Calculated properties

Formula & Functional & Remark & Energy barrier for adatom hops across the upper terrace [eV] & Ed for hopping along the lower side of the step edge [eV] & Step-descent barrier by hopping, from the upper step edge [eV] & ES barrier for descent by hopping, E_saddle(step) − E_saddle(terrace) [eV] & Eex for descent of the step (from the upper edge) [eV] & Ehrlich–Schwoebel barrier for exchange (step-descent saddle energy minus terrace saddle energy) [eV] \\
\hline
a single Rh adatom at an A step (with a square microfacet) of Rh(111) & r²SCAN+rVV10 & this method missed its lab check on barriers; the slab's magnetism may be an artefact & 0.164 & 0.733 & 0.631 & 0.491 & 0.353 & 0.213 \\
single Ag adatom at a triangular-microfacet step edge (B step) on the (111) face of Cu & GGA-PBEsol & the same calculation in r2SCAN+rVV10 missed its lab check on barriers & 0.044 & 0.316 & 0.446 & 0.395 & 0.291 & 0.240 \\